First-principles data

Within vdW-DF-cx, 4H-Ag (space group P63/mmc) (+2.4% biaxial strain in the (0001) plane) is found to have a DOS near E$_{F}$ (about ±0.2 eV) of 0.270 states/eV per atom, a Fermi-surface average of v$_{F}$ of 13.79 10⁵ m/s and an avg. in-plane stress (+ = tension) of 4.386 GPa.

Within LAK, TaSiC2 (space group R3m) is found to have a DOS near E$_{F}$ (about ±0.2 eV) of 0.350 states/eV per atom and a Fermi-surface average of v$_{F}$ of 3.776 10⁵ m/s.

Within GGA-PBE, rhombohedral dimolybdenum nitride (space group #166) (uniaxial strain ε = +1.5% along [0001]) is found to have a DOS near E$_{F}$ (about ±0.2 eV) of 0.562 states/eV per atom and a Fermi-surface average of v$_{F}$ of 4.053 10⁵ m/s.

monoclinic PtSbSe$_{3}$ (space group #12) (same cell size and shape as PtSbTe$_{3}$) was studied in GGA-PBEsol (remark: doubtful), where its DOS near E$_{F}$ (about ±0.2 eV) equals 0.234 states/eV per atom.